InGa2BN4 [P3m1], at 4 GPa | rev-vdW-DF2 | electron band mass 0.20 m₀
W2TeSe3, sheet | PBE | electron band mass 0.41 m₀
NaLiTaNbO6 [R3], +1.5% biaxial strain in the (0001) plane, other dimensions held | PBE | electron band mass 1.18 m₀
ZnSc2SiO6 [I4/m], at 2 GPa | LDA | electron band mass 1.31 m₀
moschelite (HgI) | r2SCAN+D3(BJ) | electron band mass 0.21 m₀
Sn2Pt2S7Se [Cm], ε = +3% along [100], all other strain components zero | r2SCAN+rVV10 | electron band mass 0.58 m₀
Hg2Mg2S3Se [P3m1] | mBJ | electron band mass 0.22 m₀
ZrSi5N8 [Pm], on the lattice of GeSi5N8 | AM05 (remark: doubtful) | electron band mass 1.05 m₀
zinc-blende CuBr, (111) in-plane biaxial strain of +2% | r2SCAN | electron band mass 0.19 m₀ [measured: unstrained CuBr (F-43m): electron mass = 0.28 m_e (from emission band temperature shift, exciton-electron collision emission)]
Ga2AlN3 [Imm2], uniaxial strain ε = -1% along [010] | PBEsol | electron band mass 0.21 m₀
pre-perovskite PbTiO3 [I4/m], uniaxial strain ε = +2% along [110] | PBE | electron band mass 1.09 m₀
Hf3ZrO8 [Pmm2], cell parameters taken from Hf3TiO8 | LDA | electron band mass 1.16 m₀
W4S5Se3 [P3m1], -3% biaxial strain in the (0001) plane | GFN1-xTB (tight binding) | electron band mass 0.71 m₀
Mg2P2O7 [C2/m], cell parameters taken from Mg2As2O7 | PBEsol | electron band mass 0.44 m₀
SnBeS2 [Cm] | r2SCAN+rVV10 | electron band mass 0.46 m₀
ZnBi2TiO6 [R3] | PBEsol (remark: doubtful) | electron band mass 1.30 m₀